First-principles data

ZrHfPb2O6 (space group Fm-3m); rSCAN; average electron effective mass: 0.28 mₑ
3R-niobium disulfide; PBE+D3(BJ); density of states N(E) averaged over approximately EF ± 0.2 eV: 0.864 states/eV per atom; mean Fermi velocity ⟨vF⟩: 2.471 10⁵ m/s
AuInAsCl (space group P3m1); rev-vdW-DF2; ΔEf: -0.2 eV atom⁻¹
SeBr4 (selenium tetrabromide) (space group P2_12_12_1); HSE06; calculated VBM–CBM gap: 2.2 eV